H at the Σ13 (510)[001] symmetric tilt grain boundary in bcc Mo, most stable interstitial site, one solute atom per 0.76 nm²
functional: r²SCAN
remark: this method missed its lab check
segregation energy from an interstitial site in bulk Mo (negative if bound): -1.00 eV